Simulation summary

With r2SCAN shifted to the HSE06 gap, we obtain for PbPdF4 in I4/mcm a real part of the refractive index at 589 nm with the electric field perpendicular to c of 1.80 and a real part of the refractive index for E ∥ c at 589 nm of 1.86.